DFT results

When W3Co2Al in P-1, no. 2 is calculated with DFT (r2SCAN) (remark: the magnetic order is undecided), the largest atomic moment is 2.16 μB, the magnetisation is 0.31 T, the size of the spin polarisation at Fermi level is 11 % and the lead of parallel spins over the best other order is 0.0 meV per magnetic atom.
We ran r2SCAN+rVV10 on MoTcBr7 in C2/m, no. 12 and found that its largest atomic moment is 1.89 μB and its magnetisation is 0.00 T.
We ran DFT (PBEsol) on Sc3NbFe6Al2 in Cm (remark: the magnetic order is undecided) and found that its largest atomic moment is 1.34 μB, its magnetisation is 0.40 T, its size of the spin polarisation at Fermi level is 4 % and its lead of parallel spins over the best other order is 2 meV per magnetic atom.
When Cu6Sn5O16 in P-1, no. 2 is calculated with r2SCAN+rVV10, the largest atomic moment is 0.60 μB, the magnetisation is 0.00 T and the lead of parallel spins over the best other order is -59.3 meV per magnetic atom.
When CrTc2O2F7 in C2/c, no. 15 is calculated with r2SCAN+U, the largest atomic moment is 2.43 μB, the magnetisation is 0.00 T and the lead of parallel spins over the best other order is -247 meV per magnetic atom.
When MnZn2Ga2P4 in P-42_1m, no. 113 is calculated with r2SCAN+rVV10, the largest atomic moment is 3.70 μB, the magnetisation is 0.00 T and the lead of parallel spins over the best other order is -343 meV per magnetic atom.
When Cu2FeSc2O6 in P2/m, no. 10 is calculated with r2SCAN+U, the largest atomic moment is 3.76 μB, the magnetisation is 0.00 T and the lead of parallel spins over the best other order is -79 meV per magnetic atom.
When Au2Hf2O5 in Pmn2_1, no. 31 is calculated with DFT (r2SCAN) (remark: the magnetic order is undecided), the largest atomic moment is 0.08 μB, the magnetisation is 0.01 T, the size of the spin polarisation at Fermi level is 42 % and the lead of parallel spins over the best other order is 3 meV per magnetic atom.
When FePdTe2 in Pc, no. 7 is calculated with DFT (r2SCAN), the largest atomic moment is 3.16 μB, the magnetisation is 0.00 T, the size of the spin polarisation at Fermi level is 0.00 % and the lead of parallel spins over the best other order is -102 meV per magnetic atom.
When Bi2FeTe5 in P21/c is calculated with r2SCAN+rVV10, the largest atomic moment is 3.13 μB, the magnetisation is 0.00 T and the lead of parallel spins over the best other order is -262 meV per magnetic atom.
We ran DFT (r2SCAN) on KTcO(AsO4) in P-1, no. 2 and found that its largest atomic moment is 1.41 μB, its magnetisation is 0.00 T and its lead of parallel spins over the best other order is -232.1 meV per magnetic atom.
When Mn5Be3Si7 in Fmm2, no. 42 is calculated with DFT (r2SCAN) (remark: the magnetic order is undecided), the largest atomic moment is 0.70 μB, the magnetisation is 0.07 T, the size of the spin polarisation at Fermi level is 93 % and the lead of parallel spins over the best other order is 8 meV per magnetic atom.
When ordered MnHg0.5Cd0.5 in Fm-3m, no. 225 is calculated with DFT (r2SCAN), the largest atomic moment is 4.20 μB, the magnetisation is 0.00 T, the size of the spin polarisation at Fermi level is 0.00 % and the lead of parallel spins over the best other order is -25 meV per magnetic atom.
When NiPtS2 in P42/mmc is calculated with r2SCAN+rVV10, the largest atomic moment is 0.71 μB, the magnetisation is 0.00 T, the size of the spin polarisation at Fermi level is 0.00 % and the lead of parallel spins over the best other order is -28 meV per magnetic atom.
When Rb8Cu3Pd9S16 in P2/m, no. 10 is calculated with r2SCAN+rVV10 (remark: the magnetic order is undecided), the largest atomic moment is 0.38 μB, the magnetisation is 0.01 T and the lead of parallel spins over the best other order is -9 meV per magnetic atom.
When BaCr2SnS5 in P2_1/c, no. 14 is calculated with DFT (r2SCAN), the largest atomic moment is 2.78 μB, the magnetisation is 0.00 T and the lead of parallel spins over the best other order is -2 meV per magnetic atom.
We ran r2SCAN+rVV10 on ReO2 in Pbcn, no. 60 and found that its largest atomic moment is 0.35 μB, its magnetisation is 0.00 T and its lead of parallel spins over the best other order is -29 meV per magnetic atom.
We ran DFT (PBEsol) on Sc2ZrFe2Ru4Sb3 in I4/mmm (remark: the magnetic order is undecided) and found that its largest atomic moment is 0.78 μB, its magnetisation is 0.00 T, its size of the spin polarisation at Fermi level is 0.00 % and its lead of parallel spins over the best other order is -1 meV per magnetic atom.
When Cr2GaC in R-3m is calculated with DFT (r2SCAN), the largest atomic moment is 1.88 μB, the magnetisation is 0.00 T, the size of the spin polarisation at Fermi level is 0.00 % and the lead of parallel spins over the best other order is -91 meV per magnetic atom.
When BaVSe4 in Pc, no. 7 is calculated with DFT (r2SCAN), the largest atomic moment is 1.24 μB, the magnetisation is 0.00 T and the lead of parallel spins over the best other order is -73 meV per magnetic atom.
We ran r2SCAN+rVV10 on beta-MnSe and found that its largest atomic moment is 4.23 μB, its magnetisation is 0.00 T and its lead of parallel spins over the best other order is -148.8 meV per magnetic atom.
When V3Si4O10F2 in C2/m is calculated with r2SCAN+rVV10, the largest atomic moment is 2.17 μB, the magnetisation is 0.00 T and the lead of parallel spins over the best other order is -173 meV per magnetic atom.
We ran DFT (r2SCAN) on Ti2CrSn4 in Cccm, no. 66 and found that its largest atomic moment is 3.33 μB, its magnetisation is 0.00 T, its size of the spin polarisation at Fermi level is 0.00 % and its lead of parallel spins over the best other order is -15 meV per magnetic atom.
When Ca3IrO6 in P2_1/c, no. 14 is calculated with hybrid DFT (HSE06), the largest atomic moment is 1.26 μB, the magnetisation is 0.00 T and the lead of parallel spins over the best other order is -18 meV per magnetic atom.